pristine Cu(111), one impact of a neutral 75 eV Ar atom, incident along the normal, aimed at a point 0.1 Å from the highest Cu atom, on a line that passes 0.10 Å from Cu at the top and 1.36 Å from Cu 2.1 Å below the top, slab at 0 K
functional: r²SCAN+rVV10 on r²SCAN geometries
remark: not checked against measurements; the pseudopotentials make the closest collision's repulsion too high; one trajectory, not a mean
lasting energy change (of the relaxed slab and whatever left it, at rest, over the untouched slab and the free projectile): 1.93 eV

Mo(110) + 0.5 ML O (3-fold hollow, 2×1), one impact of a neutral 50 eV Ar atom, incident at 75° from the normal, on a line that passes 1.74 Å from O 1.1 Å above the top and 1.92 Å from O 1.1 Å above the top, slab at 0 K
functional: RPBE on r²SCAN geometries
remark: not checked against measurements; one trajectory, not a mean
lasting energy change (of the relaxed slab and whatever left it, at rest, over the untouched slab and the free projectile): 0.36 eV

single-layer WSe2, one impact of a neutral 50 eV Ar atom, incident along the normal, on a line that passes 1.12 Å from Se at the top and 1.16 Å from W 1.7 Å below the top, slab at 0 K
functional: DFT (r2SCAN)
remark: not checked against measurements; a longer run might end differently; one trajectory, not a mean
lasting energy change (of the relaxed slab and whatever left it, at rest, over the untouched slab and the free projectile): 15.28 eV

fluorinated (-111) facet of m-HfO2 carrying 18.3 F per nm², one impact of a neutral 25 eV Ar atom, incident at 75° from the normal, on a line that passes 0.66 Å from F 1.8 Å above the top and 1.29 Å from F 1.0 Å above the top, slab at 0 K
functional: RPBE on r²SCAN geometries
remark: not checked against measurements; one trajectory, not a mean; too near zero to tell its sign
lasting energy change (of the relaxed slab and whatever left it, at rest, over the untouched slab and the free projectile): -0.14 eV

reconstructed amorphous SiO2 with F, one impact of a neutral 5 eV O atom, incident along the normal, on a line that passes 0.56 Å from F 1.4 Å below the top and 0.92 Å from Si 2.3 Å below the top, slab at 0 K
functional: r²SCAN+rVV10 on r²SCAN geometries
remark: not checked against measurements; one trajectory, not a mean; a learned potential made the glass
lasting energy change (of the relaxed slab holding the O and whatever left it, at rest, over the untouched slab and the free projectile): -0.29 eV

Si0.5Ge0.5(100)-(2×1), with one Cl on each dimer atom, one impact of a neutral 15 eV Ar atom, incident along the normal, aimed at a point 0.1 Å from the highest Si atom, on a line that passes 0.64 Å from Cl 1.9 Å above the top and 0.10 Å from Si at the top, slab at 0 K
functional: RPBE on r²SCAN geometries
remark: not checked against measurements; a longer run might end differently; one trajectory, not a mean
lasting energy change (of the relaxed slab and whatever left it, at rest, over the untouched slab and the free projectile): 3.44 eV

Si(100)-(2×1), with one Br on each dimer atom, one impact of a neutral 50 eV Ar atom, incident along the normal, on a line that passes 0.93 Å from Br 2.1 Å above the top and 0.70 Å from Si at the top, slab at 0 K
functional: RPBE on r²SCAN geometries
remark: not checked against measurements; one trajectory, not a mean
lasting energy change (of the relaxed slab and whatever left it, at rest, over the untouched slab and the free projectile): 5.98 eV

bare amorphous Al2O3, one impact of a neutral 35 eV Ar atom, incident along the normal, on a line that passes 0.79 Å from O 0.6 Å below the top and 0.88 Å from Al 1.2 Å below the top, slab at 0 K
functional: PBEsol on r²SCAN geometries
remark: not checked against measurements; one trajectory, not a mean; a learned potential made the glass
lasting energy change (of the relaxed slab and whatever left it, at rest, over the untouched slab and the free projectile): 1.41 eV

rearranged form of amorphous Si3N4 with F and NH, one impact of a neutral 5 eV O atom, incident along the normal, aimed at a point 0.1 Å from the highest Si atom, on a line that passes 0.69 Å from F 0.6 Å above the top and 0.10 Å from Si 0.8 Å below the top, slab at 0 K
functional: RPBE on r²SCAN geometries
remark: not checked against measurements; one trajectory, not a mean; a learned potential made the glass
lasting energy change (of the relaxed slab holding the O and whatever left it, at rest, over the untouched slab and the free projectile): -2.51 eV

initially bare W(110) after adding 7.1 Cl per nm², one impact of a neutral 25 eV Ar atom, incident along the normal, aimed at a point 0.1 Å from the highest atom, which is Cl, on a line that passes 0.08 Å from Cl 1.9 Å above the top and 1.30 Å from W 0.1 Å below the top, slab at 0 K
functional: PBEsol on r²SCAN geometries
remark: not checked against measurements; one trajectory, not a mean; too near zero to tell its sign
lasting energy change (of the relaxed slab and whatever left it, at rest, over the untouched slab and the free projectile): 0.13 eV

initially bare TiN(100), after adding 8.4 O per nm², one impact of a neutral 25 eV Ar atom, incident along the normal, on a line that passes 1.91 Å from O 0.2 Å above the top and 0.89 Å from N 2.0 Å below the top, slab at 0 K
functional: RPBE on r²SCAN geometries
remark: not checked against measurements; one trajectory, not a mean
lasting energy change (of the relaxed slab and whatever left it, at rest, over the untouched slab and the free projectile): 2.70 eV